| crystal | symmetry | case | theory | result |
|---|---|---|---|---|
| (010)-oriented Ga$_{5}$AlN$_{3}$Sb$_{3}$ surface | Cm | 5.6-Å-thick slab | MACE-MPA-0 (machine-learned potential) | surface energy 0.35 J m-2 |
| Co12Al11CdSi6 | P31m | - | r2SCAN meta-GGA | mean density of states in a window of roughly ±0.4 eV centred on E$_{F}$ 0.583 states/eV per atom |
| ordered Cd$_{0.5}$Zn$_{0.5}$O | P-4m2 | Zn-site Hg, substitution level 1/8 | LC-ωPBE | calculated width of the largest electronic gap close to E$_{F}$ 6.378 eV; calculated energy gap between occupied and unoccupied states 6.378 eV |
| LuAlB$_{2}$O$_{6}$ | R-3 | Al-site Zn, substitution level 1/4 | r2SCAN meta-GGA | total magnetization of the cell 1 μB; largest local magnetic moment (spin contribution) 0.120 μB |